{"formula": "amorphous GeSe2", "case": "one N2 molecule, at one cell's bottleneck, centred 2.51 Å from the nearest atom of the undisturbed glass, closest contact N to Se 2.97 Å", "xc": "r2SCAN on r2SCAN+rVV10 geometries", "remark": "not checked against measurements; a learned potential made the glass", "gas permeation barrier, taken as the maximum insertion energy along the easiest path through the glass with respect to the free gas [eV]": 0.86, "diffusion barrier (highest point on the lowest-barrier path through the glass, relative to the lowest-energy site) [eV]": 0.88}
{"formula": "dimerized Ge(100)-(2×1) slab with one Ge–SH and one Ge–H bond per dimer (all Ge–SH on the same side of the row)", "case": "band of the torsion of SH bonded to Ge (one mode per cell) at the reacting site after the step S-H* + Hf(NMe2)4 → S-Hf(NMe2)3* + HNMe2, 1.3 nm² supercell", "xc": "PBEsol", "remark": "not checked against measurements; the product may have lower forms; rough, from few k-points", "in-plane IR intensity per cell (x + y) [km/mol]": 19}
{"formula": "reaction Al(hfac)* → Al* + hfac* on Al/Cu-terminated θ-CuAl2(101)", "case": "hfac: hexafluoroacetylacetonate", "xc": "harmonic transition-state theory on optB88-vdW//rev-vdW-DF2", "remark": "the same calculation in rev-vdW-DF2 missed its lab check on barriers; a much lower path may exist", "log10 k_fwd (s⁻¹) at 200 °C": 0.1, "log10 k_fwd (s⁻¹) at 300 °C": 2.5, "log10 k_fwd (s⁻¹) at 400 °C": 4.2}
{"formula": "amorphous HfO2 surface at a coverage of 6.7 F atoms per nm²", "case": "F atom (bonded to Hf of the surface) of reacted ClF3 (split into ClF2 (on Hf) and F (on Hf)), adsorbed at a surface density of 0.84 × 10¹⁴ per cm²", "xc": "PBEsol ΔSCF on r2SCAN+rVV10 geometries", "remark": "not checked against measurements; one small patch, and a learned potential made the glass; the surface is metastable, as it has a lower form; other products may be lower", "core-level F 1s binding-energy shift relative to F bonded to Cl in gaseous ClF3, a mean over 3 such atoms [eV]": -3.34}
{"formula": "substrate-free ZrO2 film 6 cation layers thick, cut parallel to the (001) plane of the antipolar Pbca crystal", "case": "Miller indices referred to a 10.1 × 5.3 × 5.1 Å cell, NH substituted for O, 2 per 53 Å² surface cell on each side", "xc": "r2SCAN+rVV10", "remark": "not checked against measurements; the bare film is only metastable", "substitution energy relative to the clean slab, per O replaced by NH, with NH3 as reactant and H2O as by-product (negative if exothermic) [eV]": 1.142}
{"formula": "alpha-Al2O3", "case": "Sc at the Al position, charge -1, spin 1/2, about C1 symmetry, nucleus: Al with 6 O at 1.84 to 2.00 Å, 2.84 Å from the atom with the most spin, mean of 2 alike", "xc": "HSE06", "remark": "the isotropic part lacks core polarization", "principal ²⁷Al hyperfine coupling of smallest magnitude [MHz]": 7.37, "intermediate-magnitude principal value of the ²⁷Al hyperfine tensor [MHz]": 7.61, "largest-magnitude principal component of A(²⁷Al) [MHz]": 9.30}
{"formula": "gas-phase protolysis TaHCp2Cl2 + HCl → TaCp2Cl3 + H2", "xc": "PW6B95-D3(BJ)//ωB97X-D3(BJ)", "remark": "the same calculation in ωB97M-V missed its lab check on transition metals' reaction enthalpies", "enthalpy of reaction at 298 K [kJ/mol]": -47.2}
{"formula": "ZrSi", "sg": "Cmcm", "case": "interstitial O next to a vacancy of Zr", "xc": "RPBE", "remark": "not checked against measurements", "formation energy relative to the most stable O site in the extreme Zr-rich limit, where a native defect has zero formation energy [eV]": 5.89, "formation energy relative to the most stable O site in the extreme Si-rich limit, where a native defect has zero formation energy [eV]": 0.34, "formation energy relative to the most stable O site, at the midpoint of the chemical potential range [eV]": 2.38}
{"formula": "Si3N4 on Si(001)", "case": "N atom (bonded to 2 Si at 1.62 to 1.68 Å with an angle of 132°; 4.0 Å from the defect's centre; 0.4 Å into the amorphous Si3N4 from the interface) at a Si vacancy (charge 0; 2.5 Å into the Si from the interface) in a stack", "xc": "PBEsol ΔSCF on HSE06 geometries", "remark": "atoms' shifts narrowly missed their lab check; one small model of the interface; atoms move off their sites", "XPS binding-energy shift of N 1s from the same atom's defect-free value [eV]": 0.52, "initial-state part of the defect-induced N 1s BE shift (same atom, with vs. without the defect) [eV]": 0.64, "final-state component of the N 1s CLS vs. the same atom in the defect-free cell [eV]": -0.12}
{"formula": "amorphous Co50Mo50", "case": "melt-quenched, begun with parallel moments", "xc": "PBEsol", "remark": "a learned potential made the glass", "minimum Co–Co interatomic distance [angstrom]": 2.23, "minimum Co–Mo interatomic distance [angstrom]": 2.22, "minimum Mo–Mo interatomic distance [angstrom]": 2.36}
{"formula": "polar Pca2₁ Hf0.5Zr0.5O2 containing Sr on 3.12% of cation sites together with compensating O-site vacancies on 1.56% of O sites", "case": "(111) film, -1% biaxial strain, Zr16Hf15SrO63 SQS cell, homogeneous polarization switching via Pbcm with O crossing the cation planes", "xc": "r2SCAN", "remark": "not checked against measurements", "polarization switching barrier [meV per formula unit]": 152.7, "energy of the polarization-reversed state with respect to the starting state, for a fixed dopant arrangement [meV per formula unit]": 0.5, "spontaneous polarisation along c, taken as half the switched charge [μC cm⁻²]": 65.3}
{"formula": "(101)-oriented alpha-cristobalite SiO2 with 4.9 Q3 Si-OH surface sites per nm²", "case": "band of the Si-O stretch of OH bonded to Ga and Si (one mode per cell) at the reacting site after the step O-H* + GaMe3 → O-GaMe2* + CH4, 1.6 nm² supercell", "xc": "r2SCAN+rVV10", "remark": "such values missed their lab check in r2SCAN+rVV10; the product may have lower forms", "ω_harm [cm⁻¹]": 861, "ω_harm (D in place of H) [cm⁻¹]": 861}
{"formula": "amorphous oxide with a metal composition of In:Ga:Zn = 3:1:2", "case": "Zn atom (bonded to 4 O; 2.29 Å from the defect) at interstitial H (charge -1; as H on metal; nearest metals In at 1.9 Å, In at 2.0 Å, Zn at 2.3 Å, Zn at 2.8 Å and In at 3.2 Å)", "xc": "r2SCAN", "remark": "not checked against measurements; a learned potential made the glass; usually not the lowest form at this charge; without the cell's charged background, about 0.2 eV higher per unit of positive charge; with the core hole its sign may differ", "ΔE_B(Zn 1s, initial state) with respect to the pristine-film Zn average [eV]": 0.17, "initial-state Zn 1s core-level shift (CLS) from the same atom's binding energy in the pristine structure [eV]": -0.04}
{"formula": "GeH(GeH3)2-GeH3/H2O etch reaction (germanium cluster model, Ge-Ge bond breaking, H3PO4-assisted, aqueous)", "case": "+3 explicit H2O, [etchant] = 1 mol/L, alternative to the lowest-barrier path, dissociative", "xc": "LC-ωPBE-D3(BJ)/SMD//B3LYP-D4", "remark": "this method missed its lab check; rough, as a constrained structure stands in for a saddle; ωB97M-V's barriers for Ge and SiGe are far above those from measured etch rates", "maximum Gibbs energy rise from the reactants or any minimum to a later transition state at 25 °C [kJ/mol]": 183.8}
{"formula": "H2 adsorbed on Ru(0001) precovered with 3.1 Me-amd per nm²", "case": "1.59 nm² cell, Me-amd: N,N'-dimethylacetamidinate", "xc": "optB88-vdW//rev-vdW-DF2", "remark": "the same calculation in rev-vdW-DF2 missed its lab check on clean surfaces; an adsorbed state may be short-lived", "chemisorption or physisorption energy (negative if bound) [eV]": -0.25}
{"formula": "clean Nb(110)", "case": "surface Nb atom (bonded to 10 Nb, and to Cl of the adsorbate; level with the adsorbate-free surface's top heavy atom; one of 7 alike) beside the adsorbed product of the step MoCl5 → MoCl4* + Cl*, adsorbed at a surface density of 0.81 × 10¹⁴ per cm²", "xc": "r2SCAN on r2SCAN+rVV10 geometries", "remark": "the product may have lower forms", "ground-state QTAIM charge of Nb [e]": 0.04, "final-state partial charge on Nb from Bader analysis, including the charge of the core hole [e]": -0.49, "difference between the highest and lowest initial-state Nb 3d5/2 shifts of like atoms [eV]": 0.12}